Calculated properties

1. gaseous SiF(OH)2, name: fluorodihydroxosilicon: ωB97M-V//ωB97X-D3(BJ) √⟨r²⟩ of the excess-electron orbital at the anion's equilibrium structure 1.7 Å
2. a-InGaZnO4 obtained at a quenching rate of 3 K ps⁻¹, O atom (bonded to 2 In and 1 Ga at 1.88 to 2.19 Å), melt-quench model no. 7, without defects: r2SCAN with semicore states (remark: such values missed their lab check; a learned potential made the glass; the sign means little, as η is near 1) ¹⁷O quadrupolar coupling constant C_Q -5.29 MHz
3. gaseous (tert-butylimido)tris(diethylamido)niobium (Nb(NtBu)(NEt2)3), C atom (bonded to 3 H and C; the lower in binding energy of 2 such; one of 3 alike), free gas-phase molecule: HSE06 ΔSCF on r2SCAN+rVV10 geometries (remark: its lab check passed, but lacked some of these elements) carbon 1s ionisation energy referred to the vacuum level and calibrated against one measured line 289.77 eV, ΔBE(C 1s) vs. gas-phase CH4 (reference C bonded to 4 H) -1.07 eV
4. Br atom loss from gas-phase HfClBr⁻ to give HfCl⁻: ωB97M-V//ωB97X-D3(BJ) (remark: not checked against measurements) D(0 K) 5.46 eV